{"formula": "CoPd2PtTe6", "sg": "R-3", "case": "at 2 GPa", "xc": "rev-vdW-DF2", "calculated bandgap energy [eV]": 0.00}
{"formula": "scheelite zirconium germanate", "case": "ε_biax = -0.5% in the (001) plane", "xc": "r2SCAN", "calculated bandgap energy [eV]": 4.59}